Computed values

ZrTaMo (space group Cmme) (2 + 2 superlattice) was studied in PBE, where its average distance between Zr and its 14 nearest neighbours equals 3.145 Å.